We ran RPBE on the bcc Mo Σ5 (210)[001] symmetrical tilt grain boundary containing B (1.13 solute atoms per nm²) (remark: the same calculation in r2SCAN missed its lab check) and found that its energy change on moving the solute from its most stable bulk Mo site to the most stable segregation site (negative if bound) is -3.00 eV.